r2SCAN ΔSCF on r2SCAN+rVV10 geometries predicts that an O atom (bonded to H and Si, and to Hf of the surface; donating an H bond to O) of intact adsorbed SiMe3(OH) on OH-terminated m-HfO2(-111) (terminal OH: 2.3 nm⁻², bridging OH: 2.3 nm⁻²) (at a coverage of 0.76/nm²) (remark: its lab check passed, but had no case like this) has an O 1s binding energy (referenced to the vacuum level of the adsorbate-free surface, calibrated to one measured line) of 537.14 eV, a binding energy offset of the oxygen 1s photoemission peak from the substrate's own peak of 1.94 eV, an O 1s BE shift from the substrate line (initial-state part only) of 0.69 eV and a screening component of the substrate-referenced oxygen 1s binding-energy shift of 1.25 eV.

HSE06 ΔSCF on r2SCAN+rVV10 geometries predicts that a surface O atom (bonded to 2 Al, and to Ti of the adsorbate; level with the adsorbate-free surface's top heavy atom; one of 2 alike) beside the adsorbed product of the step O-H* + O-TiCl3* → (O)2TiCl2* + HCl (earlier: TiCl4 binds at O-H and loses Cl as HCl) on hydroxylated α-Al2O3(0001) slab carrying 15.3 bridging OH groups per square nanometer of surface (at a coverage of 0.73/nm²) (remark: its lab check passed, but had no case like this; the product may have lower forms) has an O 1s binding energy (referenced to the vacuum level of the adsorbate-free surface, calibrated to one measured line) of 534.28 eV and a binding energy offset of the oxygen 1s photoemission peak from the substrate's own peak of 0.13 eV.

PBEsol ΔSCF on r2SCAN+rVV10 geometries predicts that a surface O atom (bonded to 2 H and Zn; donating 2 H bonds to O; 0.6 Å above the adsorbate-free surface's top heavy atom) beside intact adsorbed HfCl4 on hydroxyl-covered wurtzite-type ZnO(0001) bearing 5.6 bridge-bonded OH groups per square nanometer (at a coverage of 0.92/nm²) (remark: its lab check passed, but had no case like this; the slab has an unscreened polarization field; the slab's own field lowers the top's lines by roughly 0.2 eV against the substrate's; a bond of the surface opens) has an O 1s binding energy (referenced to the vacuum level of the adsorbate-free surface, calibrated to one measured line) of 535.77 eV and a binding energy offset of the oxygen 1s photoemission peak from the substrate's own peak of 2.25 eV.

PBEsol ΔSCF on r2SCAN+rVV10 geometries predicts that a surface O atom (bonded to 5 Mg, and to B of the adsorbate; 0.2 Å above the adsorbate-free surface's top heavy atom) beside intact adsorbed BF3 on bare MgO(100) (coverage 0.71 per nm²) (remark: its lab check passed, but had no case like this) has an O 1s binding energy (referenced to the vacuum level of the adsorbate-free surface, calibrated to one measured line) of 535.96 eV and a binding energy offset of the oxygen 1s photoemission peak from the substrate's own peak of 1.92 eV.

PBEsol ΔSCF on r2SCAN+rVV10 geometries gives an O atom (in CHO2; bonded to C, and to La of the surface; accepting an H bond from O) of reacted HCOOH (split into CHO2 (on La) and H (on O)) on La2O3(0001) (hexagonal phase, clean surface) (at a coverage of 0.83/nm²) (remark: its lab check passed, but had no case like this; other products may be lower; a little less sure, as it converged slowly) an O 1s binding energy (referenced to the vacuum level of the adsorbate-free surface, calibrated to one measured line) of 536.45 eV.

PBEsol ΔSCF on r2SCAN+rVV10 geometries gives an O atom (in C2H7O3Si; bonded to O and Si) of the adsorbed product of the step O-SiHMe2* + O3 → O-SiMe2(OOOH)* (earlier: SiH2Me2 binds at O-H and loses H as H2) on α-cristobalite SiO2(101) with 4.9 single silanols per nm² (coverage 0.61 per nm²) (remark: its lab check passed, but had no case like this; the product may have lower forms) an O 1s binding energy (referenced to the vacuum level of the adsorbate-free surface, calibrated to one measured line) of 538.44 eV and a binding energy offset of the oxygen 1s photoemission peak from the substrate's own peak of 0.50 eV.

PBEsol ΔSCF on r2SCAN+rVV10 geometries gives a surface O atom (bonded to 3 Ru, and to Ru of the adsorbate; 0.1 Å above the adsorbate-free surface's top heavy atom) beside reacted (benzene)(1,3-cyclohexadiene)ruthenium (split into C6H8Ru (on O and Ru) and C6H6 (with no bond to the surface)) on 0.25 ML O(hcp)/Ru(0001)-(2×2) (at a coverage of 0.99/nm²) (remark: its lab check passed, but had no case like this; other products may be lower) an O 1s core-level binding energy relative to EF (calibrated against one experimental peak) of 530.99 eV.

r2SCAN ΔSCF on r2SCAN+rVV10 geometries predicts that a surface O atom (bonded to H and Ta, and to Al of the adsorbate; 0.7 Å below the adsorbate-free surface's top heavy atom; one of 2 alike) beside the adsorbed product of the step O-H* + O-AlMe(OiPr)* → (O)2Al(OiPr)* + CH4 (earlier: AlMe2(OiPr) monomer binds at O-H and loses Me as CH4) on amorphous Ta2O5 with 4.7 OH groups/nm² (at a coverage of 0.79/nm²) (remark: its lab check passed, but had no case like this; one small patch, and a learned potential made the glass; the surface is metastable, as it has a lower form; the product may have lower forms) has an O 1s binding energy (referenced to the vacuum level of the adsorbate-free surface, calibrated to one measured line) of 537.74 eV, a binding energy offset of the oxygen 1s photoemission peak from the substrate's own peak of 2.50 eV, an O 1s BE shift from the substrate line (initial-state part only) of 0.83 eV and a screening component of the substrate-referenced oxygen 1s binding-energy shift of 1.67 eV.

r2SCAN ΔSCF on r2SCAN+rVV10 geometries predicts that a surface O atom (bonded to Ga, and to Zr of the adsorbate; 0.5 Å below the adsorbate-free surface's top heavy atom) beside the adsorbed product of the step O-Zr(NMe2)3* + H2O → O-Zr(NMe2)2(OH)* + HNMe2 (earlier: Zr(NMe2)4 binds at O-H and loses NMe2 as HNMe2) on amorphous InGaZnO4 with 6.9 OH groups/nm² (at a coverage of 0.86/nm²) (remark: its lab check passed, but had no case like this; one small patch, and a learned potential made the glass; the surface is metastable, as it has a lower form; the product may have lower forms) has an O 1s binding energy (referenced to the vacuum level of the adsorbate-free surface, calibrated to one measured line) of 535.03 eV, a binding energy offset of the oxygen 1s photoemission peak from the substrate's own peak of 0.48 eV, an O 1s BE shift from the substrate line (initial-state part only) of 0.15 eV and a screening component of the substrate-referenced oxygen 1s binding-energy shift of 0.33 eV.

PBEsol ΔSCF on r2SCAN+rVV10 geometries gives a surface O atom (bonded to Zr, and to Hf of the adsorbate; accepting an H bond from O; 0.4 Å above the adsorbate-free surface's top heavy atom) beside the adsorbed product of the step O-Hf(NMe2)3* + H2O → O-Hf(NMe2)2(OH)* + HNMe2 (earlier: Hf(NMe2)4 binds at O-H and loses NMe2 as HNMe2) on hydroxylated m-ZrO2(-111) slab with 4.5 bridge-bonded OH per nm² of surface (at a coverage of 0.75/nm²) (remark: its lab check passed, but had no case like this; the product may have lower forms) an O 1s binding energy (referenced to the vacuum level of the adsorbate-free surface, calibrated to one measured line) of 534.75 eV and a binding energy offset of the oxygen 1s photoemission peak from the substrate's own peak of -0.08 eV.

r2SCAN ΔSCF on r2SCAN+rVV10 geometries gives a surface O atom (bonded to 2 Ti, and to Hf of the adsorbate; 1.1 Å below the adsorbate-free surface's top heavy atom) beside intact adsorbed HfCl4 on hydroxylated anatase TiO2 (001) facet with 4.7 singly coordinated OH groups per nm² (at a coverage of 0.78/nm²) (remark: its lab check passed, but had no case like this; the real surface's full reconstruction is left out) an O 1s binding energy (referenced to the vacuum level of the adsorbate-free surface, calibrated to one measured line) of 535.87 eV, a binding energy offset of the oxygen 1s photoemission peak from the substrate's own peak of 0.22 eV, an O 1s BE shift from the substrate line (initial-state part only) of 0.02 eV and a screening component of the substrate-referenced oxygen 1s binding-energy shift of 0.20 eV.

r2SCAN ΔSCF on r2SCAN+rVV10 geometries predicts that an O atom (bonded to C; O-C 1.15 Å; one of 2 alike) of intact adsorbed dicobalt hexacarbonyl tert-butylacetylene on pristine Rh(111) (at a coverage of 1.01/nm²) (remark: its lab check passed, but had no case like this; partly dissociated, with a bond stretched by over 18%; at best metastable, as a reacted form is lower; a charge-transfer final state, so the main line may lie higher) has an O 1s core-level binding energy relative to EF (calibrated against one experimental peak) of 532.14 eV.

r2SCAN ΔSCF gives an O atom (bonded to 3 Al at 1.80 to 1.82 Å; 5.2 Å from the defect's centre; 3.8 Å into the amorphous Al2O3 from the electrode's outer plane) at an O vacancy (2.0 Å into the amorphous Al2O3 from the electrode's outer plane) in a stack of amorphous Al2O3 between TaN(001) electrodes with 4.8 more O per nm² (remark: atoms' shifts narrowly missed their lab check; one small model of the interface; the stack has a lower, rebuilt form; includes a wider rearrangement of the stack; the oxide's binding energies are probably too high) an O 1s BE (vs. EF, calibrated to one measured line) of 532.42 eV.

r2SCAN ΔSCF on r2SCAN+rVV10 geometries predicts that an O atom (bonded to C, and to Ta of the surface; one of 4 alike) of intact adsorbed dicobalt hexacarbonyl tert-butylacetylene on TaN(100) (cubic, clean, distorted) (at a coverage of 0.65/nm²) (remark: its lab check passed, but had no case like this; the thin slab distorts; the surface is metastable, as it has a lower form; a lower magnetic state wasn't used; partly dissociated, with a bond stretched by over 18%; the slab is probably too thin, so it may be 0.4 eV off) has an O 1s core-level binding energy relative to EF (calibrated against one experimental peak) of 532.04 eV.

r2SCAN ΔSCF on r2SCAN+rVV10 geometries predicts that an O atom (bonded to Mo) of intact adsorbed MoO2Cl2 on bixbyite Y2O3 exposing an adsorbate-free (111) plane (at a coverage of 0.52/nm²) (remark: its lab check passed, but had no case like this; partly dissociated, with a bond stretched by over 18%; at best metastable, as a reacted form is lower; less sure, as electrons probably drifted into a level that the hole pulls down) has an O 1s binding energy (referenced to the vacuum level of the adsorbate-free surface, calibrated to one measured line) of 536.11 eV, a binding energy offset of the oxygen 1s photoemission peak from the substrate's own peak of 2.30 eV and a screening component of the substrate-referenced oxygen 1s binding-energy shift of -0.22 eV.

RPBE ΔSCF on r2SCAN+rVV10 geometries predicts that a surface O atom (bonded to 3 Ti, and to C of the adsorbate; 0.1 Å above the adsorbate-free surface's top heavy atom) beside intact adsorbed CF2 on TiN(111) with a mixed O/OH termination (O:OH = 2:1) filling all sites of the next N layer (at a coverage of 1.08/nm²) (remark: its lab check passed, but had no case like this; an idealized termination; at best metastable, as a reacted form is lower) has an O 1s core-level binding energy relative to EF (calibrated against one experimental peak) of 532.30 eV.